Simulation summary

Compound; Space group; Case; Functional; Remark; Result
HfW2TiO8; Imm2, no. 44; neutral oxygen vacancy (site 1 of 4), 36-atom supercell; PBEsol+U; -; electronic DOS in a window of about ±0.4 eV centered on the Fermi energy 0.383 states/eV per atom
BaSr2FeO5; -; (010) slab, ≈12-Å-thick layer with the outermost O substituted by Se, indices in the ordered crystal's lattice basis; DFT (PBEsol); doubtful; "electronic DOS in a window of about ±0.2 eV centered on the Fermi energy 0.361 states/eV per atom; spin polarisation near the Fermi level -45.75 %"
Zr2TaGe2; P4/mbm, no. 127; (100) face, 6.9 Å slab; MS-PBEl; -; electronic DOS in a window of about ±0.2 eV centered on the Fermi energy 0.999 states/eV per atom
In4P2AsSb; P3m1; -; DFT (PBEsol); -; average volume per atom 28.3 Å3/atom
MnCo5Ga2; I4/mmm, no. 139; -; DFT (PBEsol); -; "electronic DOS in a window of about ±0.2 eV centered on the Fermi energy 0.812 states/eV per atom; spin polarisation near the Fermi level -37.97 %; modulus of rigidity (Hill average) 85.42 GPa; E_VRH 225.0 GPa; elastic modulus C11 358.2 GPa; elastic modulus C12 80.73 GPa"
NiIn2SnO6; R3; neutral In interstitial, 40-atom cell; LDA+U; doubtful: the moment doesn't fit the electron count, so bands are partly filled on this k-mesh; "total spin magnetic moment of the cell 6.689 μB; max. atomic spin moment ms 1.671 μB"
PdPtCu5; Cm; -; hybrid DFT (HSE06); -; calculated band gap 0.00 eV
PtNb2Te6; C2/m, no. 12; two-dimensional (2D) nanosheet, 1 monolayer; hybrid DFT (HSE06); -; electronic DOS in a window of about ±0.2 eV centered on the Fermi energy 0.187 states/eV per atom
C15 NbCo2; Fd-3m, no. 227; niobium-site rhodium, 1/8 substitution; hybrid DFT (HSE06); doubtful: the cells may be in different spin or electronic states, so their differences needn't come from the stated change; ΔE_sub -13.45 eV
Sc4TiAl3; P4/mmm, no. 123; scandium-site lutetium, 1/16 substitution; PBEsol+DMFT; -; "maximum long-time d-shell magnetic moment in the paramagnetic phase 1.970 μB; largest instantaneous d-shell magnetic moment 2.344 μB"
KCl3; P-1; (001) surface, 15.2 Å film; DFT (r2SCAN); -; "mean nearest-neighbour distance 2.480 Å; slab thickness between the outermost nuclei 14.39 Å; shortest interatomic contact 2.128 Å"
ZrPdGe; P21/m, no. 11; -; DFT (PBEsol); -; average volume per atom 16.7 Å3/atom
Ta2W; Cmcm, no. 63; (110) face, 9.4 Å slab; hybrid DFT (HSE06); doubtful: it includes the strain energy of another functional's geometry; surface energy per unit area 3.35 J/m^2
FeCo2Al3; P4/mmm, no. 123; (101) face, 10.7 Å slab; PET-OMat-S (machine-learned potential); -; surface energy per unit area 2.45 J/m^2
HgPb2Br4; C2/m, no. 12; -; r2SCAN+rVV10; -; average volume per atom 36.0 Å3/atom
MnFeSi4; P4/mmm; Pb substituting for Si (next to 4 Mn and 1 Si), 1 in 36; WC; -; "electronic DOS in a window of about ±0.4 eV centered on the Fermi energy 0.510 states/eV per atom; spin polarisation near the Fermi level -8.59 %; max. atomic spin moment ms 0.699 μB"